Formula & System & Theory & Remark & Transition-state energy relative to the isolated neutral dangling bond and gas-phase NH$_3$ [eV] \\
\hline
Si dangling bond with two Ge back bonds and one O back bond near the interface between a HfO$_2$/SiO$_2$ stack and Si$_{0.75}$Ge$_{0.25}$(001) strained to the Si lattice constant & 0.4 Å into the Si0.75Ge0.25 from interface 4, the lower (001) face of Si0.75Ge0.25 against SiO2, total charge 0, reaction: Si• + NH3 → Si-NH2 + H & r²SCAN+rVV10 & one path at one site in one model; the bonds that change differ from those named; the released atom ends up bonded, not free; a doubtful saddle; no saddle lies above both ends; not checked against measurements & -0.26 \\